Calculations on a neutral vacant S site in PdPt3S4 (space group P4_2/m) (32 atoms/cell) with PBE0 yield a calculated widest DOS gap near the Fermi level EF of 1.333 eV and a calculated HOMO-LUMO gap of 1.333 eV.

Calculations on a neutral vacant Sc site (site 1 of 4) in Sc5Al3N8 (space group P4mm) (32-atom supercell, elemental reference states) with SevenNet-l3i5 (machine-learned potential) yield a ΔEf of 7.90 eV.

With HSEsol, we obtain for a neutral vacant Ti site (15-fold site) in Ti3SnC (space group Cmcm) (30 atoms/cell) a density of states N(E) averaged over approximately EF ± 0.4 eV of 0.506 states/eV per atom.

With r²SCAN+SOC, we obtain for the (001) surface of ScZr2P (space group Cmcm) (12.5 Å film) a surface energy per unit area of 2.12 J/m^2.

With r2SCAN, we obtain for a (10-10)-oriented surface of Al2GaB3N6 (space group P31m) (film 8.6 angstroms in thickness) an average nearest-neighbor distance of 1.594 Å, a slab thickness between the outermost nuclei of 7.520 Å and a shortest interatomic contact of 1.435 Å.

With HSE06, we obtain for Fe2Pd2Ni5 (space group C2/m) a ΔEf of -0.22 eV atom⁻¹.

With r²SCAN+D3(BJ), we obtain for Te substituting for Se (site 1 of 3) in Nb2W2S5Se3 (space group Pm) (1 in 6) an energy of substitution of 0.92 eV.

With PBEsol, we obtain for the (101) surface of Hf2Cu2Ga (space group P4/mbm) (13.2 Å film) a work function φ of 3.74 eV.

With PBEsol, we obtain for the (110) surface of Ti4FeZn (space group P4/mmm) (6.2 Å film) a total magnetic moment per atom of 0.23 μB per atom.

Calculations on a (11-20)-oriented surface of InGa2AlP4 (space group P3m1) (film 9.8 angstroms in thickness) with r²SCAN+SOC (remark: doubtful: it includes the strain energy of another functional's geometry) yield a surface energy per unit area of 0.73 J/m^2.

With r²SCAN+rVV10, we obtain for In5GaAs2Sb4 (space group P1) a calculated HOMO-LUMO gap of 0.000 eV.

With r²SCAN+D3(BJ), we obtain for P on the S site (site 1 of 4) in W3SnS4Se4 (space group Pm) (sublattice concentration 1/8) an energy of substitution of 1.69 eV.